DFT results

Calculations on NiAgCu in I4mm (at 3 GPa) with DFT (LDA) yield a mean atomic volume of 12.1 Å3/atom.
Calculations on CdHgZnTe3 in P3m1 with DFT-r2SCAN yield a θ_D^el of 166.0 K.
Calculations on NbWO4 in Cmmm (applied [001]–[100] shear of +2.25%) with DFT-PBE (remark: doubtful: the average over energy may be far from the value at the Fermi level itself, and can even change the other way) yield a density of states within about 0.2 eV of the Fermi energy of 0.475 states/eV per atom.
With DFT-PBE, we obtain for TaVCSn in Pmm2 (on the lattice of GeVCSn) an avg. NN distance r_NN of 2.134 Å and an average distance from the Ta site to its 2 nearest neighbors of 2.576 Å.
With DFT (LDA), we obtain for cubic perovskite YAlO3 in Pm-3m (remark: doubtful: it includes the strain energy of another functional's geometry) a ΔE_f of -3.60 eV atom⁻¹. As measured, YAlO3 (perovskite, Pnma) has a formation enthalpy of -1813.4 kJ/mol (298 K).
With DFT (LDA), we obtain for AlB2N3 in P63mc (+0.5% equibiaxial strain in (0001)) a mean atomic volume of 7.3 Å3/atom.
With DFT (LDA), we obtain for Mn2Fe3Co3 in Pmm2 a density of states within about 0.2 eV of the Fermi energy of 1.320 states/eV per atom, a spin polarization near the Fermi level of 11.77 % and a largest on-site spin moment of 0.887 μB.
Calculations on Cd2SnZnO4 in Pmm2 (-1.5% strain applied along the [001] axis) with DFT (LDA) yield a theoretical smallest direct gap of 1.583 eV.